Compound & Space group & System & Method & Calculated minimum direct energy gap [eV] \\
\hline
SnPb4S5 & I4/mmm & - & HSEsol & 0.220 \\
AgYO2 & P6_3/mmc & at 12 GPa & MGGAC & 3.352 \\
Zr2HfGeO8 & P2/m & on the lattice of HfTi2GeO8 & N12 & 3.041 \\
InB3N4 & Cm & - & HSE06 & 1.997 \\
Ga2In2P3Sb & Cmm2 & - & M06-SX & 0.786 \\
RhBiI6 & C2 & - & r²SCANh & 2.054 \\
GaAlAu2S4 & I-4 & - & DD-RSH-CAM & 1.825 \\
Al2MgSe4 & P-42m & - & HSE06 & 3.209 \\